First-principles data

| Crystal | System | Theory | Remark | Si–O_mol distance at the attacked Si [Å] |
|---|---|---|---|---|
| non-crystalline SiCN hydrogenated to 39 at.% H (cell formula Si<sub>36</sub>N<sub>22</sub>C<sub>28</sub>H<sub>54</sub>) | reaction Si-H + H2O → Si-OH + H2 of one molecule with one Si-H bond, at one 1.5 Å bond picked as typical, with the attacked Si bonded to 1 H, 1 N and 2 C, and the leaving H to 1 Si, in the product | r2SCAN+rVV10 | the glass is a bond-switching model | 1.66 |